Relaxed structures from a DFT study of F on O's site next to a vacancy of O in SiO2 (P3221)

They can include metastable forms and reference structures, such as a clean host or a free molecule. Learned potentials proposed many of the starting structures, and made any amorphous part.

A periodic cell (FO94Si48, charge +2, net moment 1 μB), relaxed in HSE06:
143
Lattice="-12.2981 4.2602 0 -2.4596 -12.7805 0 7.3788 4.2602 10.8321" pbc="T T T"
Si -6.081 -10.53 0.006
Si -13.468 -6.27 0.002
Si -3.646 -6.229 0.009
Si -1.157 -2.017 0.025
O -4.623 -10.287 0.643
O -12.009 -6.04 0.638
O -7.086 -6.031 0.637
O -4.586 -1.757 0.594
O -7.07 2.521 0.627
O -2.171 -6.007 0.7
O -9.515 -1.726 0.657
O -12 2.437 0.697
O -9.543 -6.787 1.139
O -2.166 -11.041 1.16
O -4.624 -6.732 1.175
O -11.949 -2.472 1.178
O -2.149 -2.511 1.2
O -7.043 -2.441 1.164
O -9.509 1.738 1.154
O -4.624 1.76 1.166
Si -1.141 -6.69 1.671
Si -3.623 -10.794 1.799
Si -10.996 -6.553 1.779
Si -6.095 -6.516 1.809
Si -3.632 -2.256 1.788
Si -8.495 -2.23 1.803
Si -10.937 2.008 1.811
Si -6.082 2.014 1.798
O -9.015 -3.632 2.416
O -4.155 -3.637 2.433
O -6.624 0.638 2.439
O -11.519 -7.911 2.459
O -6.581 -7.904 2.452
O -1.615 -7.896 2.547
O -11.421 0.569 2.496
O -1.68 0.616 2.458
O -3.534 -9.654 2.942
O -10.914 -5.398 2.916
O -3.583 -1.135 2.943
O -6.048 -5.383 2.955
F -0.99 -5.421 2.966
O 1.412 -1.185 3.007
O -8.469 -1.143 2.997
O -6.013 3.128 2.96
Si -9.931 -4.308 3.536
Si -7.515 -8.535 3.608
Si -5.107 -4.244 3.588
Si -7.522 0.014 3.616
Si -2.601 -0.046 3.601
Si -9.966 4.25 3.639
Si -2.632 -8.552 3.66
Si 0.042 -4.277 3.69
O -3.544 -7.373 4.249
O -10.897 -3.113 4.184
O -6.026 -3.099 4.244
O -8.435 -7.38 4.256
O -8.486 1.126 4.278
O -3.488 1.066 4.339
O 1.387 1.122 4.28
O -0.918 -3.352 4.509
O -4.164 -4.877 4.736
O -1.62 -0.792 4.65
O -4.119 3.595 4.747
O -1.693 -9.164 4.806
O -9.078 -4.882 4.766
O -6.582 -0.599 4.774
O -9.026 3.639 4.795
Si -8.535 -6.271 5.415
Si -3.675 -6.25 5.403
Si -6.061 -1.982 5.405
Si -3.589 2.242 5.436
Si 1.305 2.234 5.445
Si -8.513 2.255 5.435
Si 1.407 -6.529 5.506
Si -1.116 -2.033 5.507
O -2.213 -5.975 6.036
O -7.098 -5.988 6.074
O -4.606 -1.772 6.054
O -9.538 -1.746 6.09
O 0.325 -1.724 6.128
O -7.057 2.474 6.074
O -2.133 2.518 6.068
O 2.758 2.522 6.077
O 0.203 -6.657 6.475
O -4.653 -6.753 6.57
O -7.074 -2.475 6.571
O -2.159 -2.497 6.623
O 2.771 -2.512 6.587
O 0.308 1.735 6.606
O -4.59 1.773 6.611
O -7.087 6.013 6.563
Si -6.101 -6.505 7.231
Si -1.255 -6.474 7.218
Si -3.631 -2.257 7.242
Si -6.05 1.997 7.24
Si -1.15 2 7.236
Si 3.768 1.998 7.226
Si 1.34 -2.256 7.272
Si -8.481 -2.244 7.281
O -1.692 -7.884 7.825
O 0.794 -3.661 7.846
O 3.229 -7.873 7.871
O -4.144 -3.642 7.875
O -6.561 0.616 7.897
O -1.69 0.618 7.861
O 3.238 0.623 7.868
O -4.158 4.892 7.868
O -6.021 -5.395 8.396
O -1.095 -5.382 8.369
O 3.85 -5.37 8.409
O -3.569 -1.132 8.393
O -6.003 3.11 8.409
O -1.076 3.116 8.399
O 3.863 3.121 8.38
O 1.422 -1.175 8.455
Si -5.086 -4.252 9.033
Si -0.142 -4.256 9.025
Si -2.612 -0.005 9.027
Si 2.323 0.019 9.049
Si -5.076 4.266 9.031
Si -0.144 4.27 9.016
Si 2.326 -8.53 9.054
Si -7.504 0.028 9.057
O -6.03 -3.096 9.646
O -1.075 -3.109 9.646
O -1.069 5.426 9.646
O 1.38 -7.393 9.68
O 3.864 -3.079 9.689
O -3.535 1.146 9.684
O 1.364 1.148 9.668
O -6.014 5.388 9.698
O -4.17 -4.87 10.209
O 0.782 -4.896 10.175
O -6.604 -0.592 10.248
O -1.685 -0.624 10.189
O 3.277 -0.567 10.219
O 5.733 3.632 10.203
O -4.133 3.655 10.201
O 0.817 3.67 10.159
Si -1.158 -2.007 10.82
Si -3.561 2.288 10.805
Si 1.324 2.288 10.808
Si -1.141 6.533 10.817

A periodic cell (FO94Si48, charge +1), relaxed in HSE06:
143
Lattice="-12.2981 4.2602 0 -2.4596 -12.7805 0 7.3788 4.2602 10.8321" pbc="T T T"
Si -6.066 -10.535 0.021
Si -3.609 -6.206 0.043
Si -1.141 -2.032 0.029
O -12.015 -6.016 0.629
O -7.083 -6.038 0.636
O -4.604 -1.733 0.603
O -7.073 2.525 0.621
O -4.614 -10.276 0.667
O -9.519 -1.747 0.652
O -2.163 -5.967 0.769
O -12.006 2.335 0.762
O -9.551 -6.769 1.131
O -7.052 -2.439 1.148
O -2.157 -11.041 1.168
O -4.618 -6.731 1.176
O -11.957 -2.479 1.171
O -2.182 -2.494 1.169
O -9.503 1.707 1.161
O -4.62 1.783 1.185
Si -3.608 -10.79 1.814
Si -1.116 -6.614 1.761
Si -11 -6.517 1.779
Si -6.089 -6.518 1.806
Si -8.501 -2.244 1.804
Si -3.647 -2.247 1.785
Si -6.087 2.025 1.795
Si -10.922 1.929 1.876
O -11.521 -7.885 2.445
O -6.577 -7.908 2.448
O -8.998 -3.644 2.424
O -4.176 -3.622 2.439
O -6.629 0.648 2.426
O -1.667 0.617 2.465
O -1.609 -7.879 2.558
O -11.3 0.521 2.644
O -10.915 -5.374 2.918
O -3.589 -1.125 2.937
O -3.513 -9.654 2.959
O -6.049 -5.386 2.953
F -0.914 -5.433 2.997
O 1.437 -1.188 3.007
O -8.464 -1.139 2.983
O -6.028 3.139 2.957
Si -7.51 -8.54 3.604
Si -9.954 -4.262 3.565
Si -5.121 -4.241 3.594
Si -2.571 -0.077 3.604
Si -7.523 0.017 3.604
Si -9.954 4.258 3.625
Si -2.611 -8.54 3.668
Si 0.299 -4.408 3.917
O -10.882 -3.072 4.163
O -8.415 -7.388 4.269
O -3.54 -7.376 4.262
O -6.05 -3.108 4.253
O -8.479 1.132 4.273
O 1.397 1.123 4.28
O -3.44 1.023 4.38
O -0.737 -3.418 4.606
O -1.582 -0.875 4.598
O -4.179 -4.879 4.738
O -6.558 -0.586 4.744
O -4.108 3.561 4.72
O -1.681 -9.164 4.815
O -9.074 -4.89 4.755
O -8.996 3.656 4.773
Si 1.281 -6.178 5.276
Si -8.532 -6.26 5.41
Si -3.673 -6.246 5.411
Si -6.105 -1.98 5.407
Si -3.575 2.227 5.44
Si 1.317 2.233 5.448
Si -8.51 2.268 5.424
Si -1.078 -2.09 5.503
O -9.62 -1.63 6.024
O -7.097 -5.978 6.078
O -2.23 -5.956 6.055
O -4.655 -1.796 6.077
O -7.055 2.474 6.072
O -2.13 2.538 6.078
O 2.764 2.501 6.096
O 0.292 -1.652 6.215
O 0.218 -6.619 6.396
O -7.168 -2.42 6.536
O -4.661 -6.762 6.565
O -2.185 -2.528 6.575
O 2.754 -2.477 6.566
O 0.31 1.728 6.598
O -4.588 1.772 6.609
O -7.075 6.007 6.561
Si -6.104 -6.509 7.23
Si -1.191 -6.469 7.17
Si -3.637 -2.278 7.228
Si -8.61 -2.161 7.196
Si -6.05 1.991 7.236
Si -1.139 2.012 7.235
Si 3.789 1.999 7.237
Si 1.344 -2.228 7.297
O -1.658 -7.87 7.808
O 3.185 -7.803 7.853
O -4.139 -3.656 7.888
O 0.811 -3.641 7.858
O -6.564 0.611 7.886
O -1.692 0.636 7.86
O 3.271 0.62 7.889
O -4.164 4.884 7.857
O -6.018 -5.411 8.405
O -1.063 -5.392 8.354
O 3.777 -5.304 8.359
O -3.547 -1.144 8.371
O -6.002 3.102 8.407
O -1.051 3.134 8.388
O 3.9 3.11 8.399
O 1.469 -1.18 8.503
Si 2.361 -8.52 9.046
Si -5.086 -4.266 9.041
Si -0.124 -4.27 9.02
Si -7.531 0.032 9.036
Si -2.606 -0.013 9.016
Si -5.069 4.253 9.029
Si -0.118 4.296 8.992
Si 2.359 0.03 9.077
O -1.058 5.435 9.633
O 1.4 -7.434 9.74
O -6.026 -3.114 9.657
O -1.064 -3.134 9.658
O 3.907 -3.038 9.704
O -3.538 1.12 9.689
O 1.382 1.163 9.665
O -6.005 5.37 9.703
O 0.822 3.686 10.149
O -4.181 -4.881 10.226
O 0.806 -4.91 10.166
O -6.64 -0.626 10.211
O -1.663 -0.636 10.163
O -4.117 3.635 10.183
O 5.811 3.624 10.165
O 3.305 -0.538 10.261
Si -6.093 -2.012 10.828
Si -1.153 -2.016 10.815
Si -3.57 2.266 10.809
Si 1.317 2.304 10.803
Si -1.149 6.52 10.824

A periodic cell (FO94Si48, net moment 1 μB), relaxed in HSE06:
143
Lattice="-12.2981 4.2602 0 -2.4596 -12.7805 0 7.3788 4.2602 10.8321" pbc="T T T"
Si -8.51 -6.262 0.035
Si -6.064 -2.042 0.014
Si -8.549 2.255 0.016
Si -3.564 -6.243 0.062
O -11.99 2.787 0.491
O -4.679 -10.212 0.599
O -9.524 -1.749 0.647
O -12.011 -6.023 0.663
O -4.614 -1.836 0.68
O -7.098 2.522 0.653
O -7.088 -6.01 0.757
O -2.156 -5.944 0.797
O -2.212 -10.945 1.126
O -9.556 -6.826 1.129
O -11.979 -2.477 1.147
O -4.634 1.763 1.12
O -4.609 -6.789 1.158
O -7.085 -2.524 1.167
O -2.106 -2.43 1.178
O -9.59 1.847 1.175
Si -11.084 2.154 1.661
Si -3.662 -10.672 1.772
Si -10.999 -6.566 1.794
Si -8.538 -2.27 1.81
Si -3.567 -2.251 1.835
Si -6.073 2.006 1.788
Si -6.025 -6.516 1.868
Si -1.082 -6.476 1.882
O 0.437 -3.465 2.04
O -11.572 -7.937 2.417
O -6.6 0.613 2.391
O -6.561 -7.897 2.495
O -1.592 -7.856 2.519
O -9.086 -3.633 2.463
O -1.713 0.742 2.453
O -3.99 -3.631 2.553
O -3.555 -9.529 2.913
O -10.877 -5.478 2.971
O 1.288 -1.151 2.954
O -8.456 -1.147 2.964
O -3.528 -1.088 2.952
O -5.963 3.097 2.969
O -5.813 -5.438 3.052
O -0.863 -5.409 3.096
Si -0.114 -4.026 3.435
Si -7.506 -8.536 3.631
Si -2.548 -8.503 3.645
Si -9.98 -4.313 3.621
Si -7.485 -0.021 3.578
Si -2.613 0.061 3.603
Si -10.029 4.22 3.591
Si -4.875 -4.308 3.726
O -8.47 -7.417 4.268
F 1.232 -4.039 4.287
O -10.968 -3.255 4.311
O -1.108 -3.08 4.26
O -8.371 1.115 4.279
O 1.325 1.065 4.269
O -3.57 1.154 4.289
O -3.358 -7.351 4.413
O -5.853 -3.214 4.386
O -6.499 -0.67 4.666
O -1.656 -0.566 4.743
O -9.071 3.592 4.719
O -1.642 -9.227 4.753
O -9.004 -4.91 4.756
O -4.111 3.65 4.801
O -3.884 -4.891 4.875
Si 1.104 -6.362 5.43
Si -8.505 -6.286 5.418
Si -6.067 -2.011 5.434
Si -1.167 -1.941 5.414
Si -8.523 2.247 5.407
Si 1.305 2.185 5.423
Si -3.612 2.268 5.452
Si -3.403 -6.263 5.622
O -7.036 -6.055 6.028
O 2.783 2.385 6.018
O 0.279 -1.705 6.079
O -2.15 2.468 6.095
O -7.095 2.561 6.083
O 2.517 -6.062 6.178
O -4.685 -1.687 6.19
O -0.04 -6.85 6.471
O 2.747 -2.511 6.546
O -7.211 -2.43 6.485
O -2.197 -2.45 6.544
O 0.311 1.746 6.615
O -4.629 1.8 6.609
O -7.041 6.025 6.6
O -4.57 -6.731 6.652
Si -1.482 -6.471 7.111
Si -6.056 -6.515 7.221
Si 1.302 -2.254 7.204
Si -8.626 -2.224 7.219
Si -6.09 2.046 7.234
Si 3.782 1.972 7.21
Si -3.624 -2.24 7.262
Si -1.15 1.96 7.255
O 0.741 -3.64 7.798
O -6.615 0.651 7.834
O 3.257 -7.889 7.884
O -1.856 -7.833 7.903
O -4.136 -3.647 7.854
O -1.658 0.565 7.879
O 3.295 0.606 7.905
O -4.129 4.89 7.864
O -1.264 -5.268 8.198
O 3.785 3.151 8.308
O -6.037 -5.377 8.364
O 3.81 -5.352 8.368
O 1.434 -1.176 8.398
O -1.106 3.049 8.444
O -6.017 3.15 8.409
O -3.5 -1.187 8.473
Si -0.241 -4.245 8.928
Si 2.251 -8.501 8.979
Si -5.074 -4.267 9.014
Si -7.512 0.017 9.011
Si -5.056 4.281 9.033
Si -2.573 -0.019 9.075
Si 2.352 -0.025 9.052
Si -0.2 4.217 9.082
O 1.323 -7.354 9.609
O -1.057 -3.054 9.644
O -5.989 -3.131 9.685
O 3.93 -3.086 9.726
O -3.515 1.136 9.678
O 1.39 1.098 9.688
O -5.964 5.432 9.697
O -1.147 5.3 9.796
O -4.112 -4.913 10.131
O 0.656 -4.921 10.085
O -6.544 -0.623 10.126
O 3.282 -0.617 10.231
O -4.105 3.641 10.163
O 0.819 3.598 10.174
O 5.58 3.656 10.169
O -1.64 -0.596 10.26
Si 1.255 -6.244 10.771
Si -6.074 -1.992 10.82
Si -3.592 2.269 10.82
Si 6.22 2.338 10.803

A periodic cell (FO94Si48, charge -1), relaxed in HSE06:
143
Lattice="-12.2981 4.2602 0 -2.4596 -12.7805 0 7.3788 4.2602 10.8321" pbc="T T T"
Si -1.132 -2.081 0.035
Si -10.994 -1.993 0.049
Si -8.54 2.239 0.002
O -2.149 -6.088 0.63
O -12.019 -6.009 0.598
O -4.631 -1.751 0.624
O -7.074 2.501 0.617
O -4.608 -10.269 0.672
O -7.082 -6.015 0.652
O -9.542 -1.74 0.686
O -11.994 2.25 0.741
O -9.553 -6.751 1.088
O -2.203 -2.522 1.149
O -4.613 1.8 1.138
O -2.161 -11.004 1.175
O -4.624 -6.757 1.156
O -11.997 -2.474 1.216
O -7.082 -2.468 1.151
O -9.501 1.705 1.172
Si -3.617 -10.798 1.827
Si -1.18 -6.596 1.804
Si -10.995 -6.488 1.752
Si -6.079 -6.523 1.801
Si -3.647 -2.268 1.789
Si -8.52 -2.233 1.832
Si -6.071 2.016 1.777
Si -10.934 1.882 1.916
O -1.675 -7.994 2.423
O -11.49 -7.855 2.427
O -6.586 -7.909 2.442
O -4.184 -3.639 2.435
O -6.561 0.63 2.427
O -1.675 0.591 2.446
O -9.005 -3.622 2.475
O -11.26 0.576 2.776
O -10.912 -5.355 2.889
O -3.58 -1.143 2.938
O 1.405 -1.079 2.888
O -6.018 3.137 2.933
O -3.554 -9.704 3.012
F -1.237 -5.538 2.961
O -6.026 -5.412 2.967
O -8.419 -1.115 2.987
Si -2.606 -8.555 3.621
Si -7.528 -8.531 3.597
Si -5.098 -4.264 3.605
Si -10.007 -4.223 3.596
Si -2.589 -0.068 3.607
Si -7.466 0.019 3.615
Si -9.957 4.279 3.579
O -8.442 -7.381 4.247
O -3.523 -7.381 4.227
O -10.959 -3.086 4.181
O -6.029 -3.134 4.264
O -3.493 1.075 4.294
O -8.357 1.161 4.295
O 1.419 1.154 4.258
Si 0.94 -3.739 4.503
O -0.716 -3.314 4.669
O -1.657 -0.78 4.693
O -6.514 -0.616 4.747
O -4.143 3.586 4.736
O -9.001 3.659 4.717
O -1.677 -9.15 4.792
O -9.113 -4.899 4.764
O -4.167 -4.893 4.755
Si 1.237 -6.067 5.224
Si -8.572 -6.267 5.405
Si -3.648 -6.272 5.396
Si -6.081 -2.008 5.42
Si -3.605 2.228 5.411
Si 1.31 2.25 5.433
Si -8.505 2.302 5.427
Si -1.078 -2.029 5.546
O -9.58 -1.79 5.981
O -7.012 2.55 6.02
O -2.159 2.528 6.047
O -7.135 -6.007 6.083
O -2.244 -6.004 6.1
O -4.634 -1.797 6.083
O 2.738 2.514 6.122
O 0.217 -1.45 6.33
O 0.264 -6.639 6.44
O -4.688 -6.803 6.511
O -7.112 5.975 6.548
O -7.118 -2.469 6.558
O -4.6 1.74 6.585
O 0.281 1.739 6.564
O -2.176 -2.464 6.654
O 2.901 -2.284 6.727
Si -6.109 -6.534 7.209
Si -1.142 -6.476 7.171
Si -8.602 -2.244 7.159
Si 1.351 -2.214 7.201
Si -6.069 1.997 7.199
Si -1.163 2.022 7.209
Si 3.763 1.983 7.248
Si -3.633 -2.249 7.261
O -1.616 -7.869 7.849
O 0.828 -3.634 7.795
O -6.63 0.622 7.825
O -9.037 -3.63 7.871
O -4.146 -3.626 7.918
O 3.226 0.611 7.888
O -1.739 0.676 7.868
O -4.159 4.869 7.865
O 3.767 -5.373 8.319
O -1.058 3.16 8.343
O -5.993 -5.425 8.373
O -1.056 -5.379 8.354
O -3.597 -1.107 8.405
O -5.985 3.076 8.395
O 3.912 3.08 8.42
O 1.434 -1.233 8.517
Si -5.088 -4.279 9.046
Si -0.086 -4.255 8.966
Si -7.573 -0.004 8.977
Si -2.629 0.014 9.035
Si -5.07 4.23 9.034
Si -0.111 4.291 8.988
Si 2.396 -8.558 9.053
Si 2.326 -0.031 9.066
O -1.06 5.416 9.641
O 1.448 -7.446 9.729
O -6.051 -3.165 9.691
O -1.014 -3.13 9.651
O 3.818 -3.123 9.662
O -3.548 1.125 9.747
O 1.373 1.116 9.686
O -6.026 5.347 9.678
O 0.854 -4.908 10.109
O -6.641 -0.656 10.128
O -1.644 -0.627 10.137
O 0.798 3.639 10.149
O -4.172 -4.902 10.215
O 3.301 -0.59 10.231
O -4.125 3.628 10.194
O 5.824 3.589 10.188
Si 1.338 -6.267 10.818
Si -6.105 -2.009 10.813
Si -1.132 -2.004 10.791
Si 3.764 -2.011 10.824
Si 1.298 2.262 10.813
